Computed values

monoclinic zirconium oxide (space group P21/c), La(Zr)–H(i) pair, charge -2, atom: Zr with 7 O at 1.99 to 2.33 Å and 1 H at 2.10 Å, 2.1 Å from the defect | HSE06 ΔSCF on r2SCAN geometries (remark: such values missed their lab check, which had only other elements) | Zr 3d core-level binding energy shift from the defect-free crystal -0.73 eV